Task: estimate the HSEsol+SOC result for C5Ta2WZr2 (space group C2/m, no. 12).
Answer: density of states within about 0.4 eV of the Fermi level 0.216 states/eV per atom

Task: estimate the DFT (r2SCAN) result for a Cl atom occupying an O lattice site (Cl_{O}) in F3Nb2O2 (space group C2/c, no. 15) (site fraction 1/8).
Answer: density of states within about 0.4 eV of the Fermi level 0.304 states/eV per atom